[r²SCAN+D3(BJ)-ATM] Zn6S5Te (space group C2), neutral S vacancy (site 3 of 3), 36-atom cell, from the pure elements: E_form = 3.85 eV